Simulation summary

## an O vacancy near the interface of SiO2 on the polar faces of GaN, 6.1 Å into the amorphous SiO2 from interface 1, the Ga face, (0001), of GaN against SiO2, total charge 0, reaction: Si-Si + a free H atom → Si• + H-Si, or a bridge of H
HSE06 hybrid DFT results
remark: one path at one site in one model; the start is hardly a minimum; not checked against measurements
reactant-state energy relative to the neutral site and a H atom in vacuum: 0.07 eV